{"formula": "Ir2CuGe (iridium copper germanide)", "sg": "Fm-3m, no. 225", "xc": "DFT (PBEsol)", "shear modulus [GPa]": 84, "Young's modulus [GPa]": 227}
{"formula": "MgSc2Se4 (magnesium scandium selenide)", "sg": "Imma, no. 74", "xc": "DFT (r2SCAN)", "shear modulus [GPa]": 37, "Young's modulus [GPa]": 92}
{"formula": "intermetallic Ca2YNiGa3", "sg": "Imm2, no. 44", "xc": "DFT (PBEsol)", "shear modulus [GPa]": 27, "Young's modulus [GPa]": 68}
{"formula": "CuIn4Nb5O20", "sg": "P-1", "xc": "DFT (r2SCAN)", "shear modulus [GPa]": 56, "Young's modulus [GPa]": 150}
{"formula": "CuZr2N3", "sg": "P63/mmc", "xc": "DFT (r2SCAN)", "shear modulus [GPa]": 54, "Young's modulus [GPa]": 148}
{"formula": "LaGdUO6 (lanthanum gadolinium uranium oxide)", "sg": "Imm2, no. 44", "xc": "DFT (r2SCAN)", "shear modulus [GPa]": 42, "Young's modulus [GPa]": 116}
{"formula": "CsMgMnSbO6", "sg": "P-1", "xc": "DFT (PBEsol)", "shear modulus [GPa]": 36, "Young's modulus [GPa]": 93}
{"formula": "CsThHf4Zr4N10", "sg": "P-3m1", "xc": "DFT (r2SCAN)", "shear modulus [GPa]": 115, "Young's modulus [GPa]": 289}
{"formula": "NiPt3Si4", "sg": "Pm", "xc": "DFT (PBEsol)", "shear modulus [GPa]": 80, "Young's modulus [GPa]": 212}
{"formula": "Ge1 O6 Ta2", "sg": "P-1, no. 2", "xc": "DFT (r2SCAN)", "shear modulus [GPa]": 72, "Young's modulus [GPa]": 179}
{"formula": "Ta3WN4", "sg": "P-6m2", "xc": "DFT (PBEsol)", "shear modulus [GPa]": 229, "Young's modulus [GPa]": 571}
{"formula": "intermetallic Rh3InBi2", "sg": "P6/mmm, no. 191", "xc": "r2SCAN+rVV10", "shear modulus [GPa]": 51, "Young's modulus [GPa]": 135}
{"formula": "SrIr4Al2Si2 (strontium iridium aluminum silicide)", "sg": "P4/mmm, no. 123", "xc": "DFT (r2SCAN)", "shear modulus [GPa]": 117, "Young's modulus [GPa]": 285}
{"formula": "intermetallic Hf3Be5Tl", "sg": "R-3m, no. 166", "xc": "r2SCAN+rVV10", "shear modulus [GPa]": 72, "Young's modulus [GPa]": 175}
{"formula": "LuFeO3 orthoferrite", "xc": "r2SCAN+U", "shear modulus [GPa]": 92, "Young's modulus [GPa]": 238}
{"formula": "C48 La9 O8", "sg": "P-3m1, no. 164", "xc": "DFT (r2SCAN)", "shear modulus [GPa]": 79, "Young's modulus [GPa]": 194}